Calculated properties

Within PET-OMAD-S (machine-learned potential), PbHg4S5 [P3m1] is found to have a volume of 27 Å³/atom.
Li2YScS4 [P2/m] was studied in WC, where its theoretical smallest direct gap equals 1.558 eV.
Mg4Sc6HfZr [I4/mmm] (-1% (001) biaxial strain) was studied in PET-MAD-S 1.6 (machine-learned potential), where its volume equals 24 Å³/atom.
InSnTe [R-3m] was studied in r²SCAN+D3(BJ), where its formation energy equals -0.3 eV/atom.